r²SCAN+rVV10 with HSE06 band edges predicts that a film of LaSe(100) (Fm-3m) on Bi2MgO6(100) (P42/mnm) (remark: this method failed a lab check: a barrier's change between two metals on one substrate) has a Schottky barrier height for electrons of -1.02 eV and a Schottky barrier height for holes of 2.08 eV. r²SCAN+rVV10 with HSE06 band edges predicts that Fe(110)/Si-terminated La2SiO5(010) has a Schottky barrier height for electrons of 2.05 eV.